At the PBEsol level, titanium-site hafnium in MoTi2 (space group I4/mmm) (sublattice concentration 1/18) shows a substitution energy of 0.15 eV.
According to PBEsol+DMFT, the (100) face of PdMnSrAs2 (space group I-4m2) (d_slab = 6.2 Å) has a largest lasting moment of a d shell in the paramagnet of 3.216 μB and a largest instantaneous moment of a d shell of 3.424 μB.
According to HISS+SOC, the (010) face of CdTe (cadmium telluride) (space group Pbca) (d_slab = 4.6 Å) has a calculated band gap of 3.06 eV. Experimentally, bulk CdTe (phase not stated) has a band gap of 1.44 eV (298 K, one of two phases listed, phase not identified).
According to HISS, the (11-20) surface of CaHfO3 (space group R-3) (8.3 Å film) has a calculated band gap of 6.03 eV.